Calculated properties

Q: What does r2SCAN on HSE06 geometries give for a vacancy–Be defect pair (V_B–Be_B) in hexagonal BN (at the measured lattice, charge -1, spin 1/2, about C1 symmetry, nucleus: N with 2 B at 1.39 to 1.41 Å, with the most spin)?
A: The ¹⁴N quadrupole coupling constant e²qQ/h is 4.43 MHz and the N↑ − N↓ in the atom's Voronoi cell is 0.806 electrons.

Task: estimate the r2SCAN on HSE06 geometries result for a vacancy–Zr defect pair (V_Al–Zr_Al) in wurtzite AlN (charge 0, spin 1, about Cs symmetry, nucleus: N with 4 Al at 1.89 to 1.90 Å, 2.89 Å from the atom with the most spin, mean of 2 alike).
Answer: ¹⁴N quadrupole coupling constant e²qQ/h -0.05 MHz and N↑ − N↓ in the atom's Voronoi cell 0.042 electrons

Q: What does r2SCAN on HSE06 geometries give for a Pb atom occupying a Ga lattice site (Pb_Ga) in wurtzite GaN (P6_3mc) (charge 0, spin 1/2, about C3v symmetry, nucleus: N with 3 Ga at 1.92 to 1.93 Å and 1 Pb at 2.23 Å, 3.66 Å from the atom with the most spin, mean of 3 alike)?
A: The ¹⁴N quadrupole coupling constant e²qQ/h is 0.07 MHz and the N↑ − N↓ in the atom's Voronoi cell is 0.166 electrons.